First-principles data

bare Cu(100) slab, reaction SiMe3(NMe2) → SiMe3* + NMe2* (SiMe3(NMe2) = (dimethylamino)trimethylsilane), 1.01 nm² cell
functional: RPBE//r²SCAN+rVV10
remark: r2SCAN+rVV10 missed its lab check on barriers; a lower path may exist
barrier height measured from the adsorbed state: 2.05 eV
TS energy relative to separated reactants: 2.72 eV

amorphous SiO2 with 4.1 OH per 100 Å² of surface, reaction O-H* + PH3 → O-PH2* + H2, 1.45 nm² cell
functional: r²SCAN+rVV10
remark: this method missed its lab check on barriers; one patch of a glass that a learned potential made; the slab has a lower form
barrier height measured from the adsorbed state: 2.99 eV
TS energy relative to separated reactants: 2.51 eV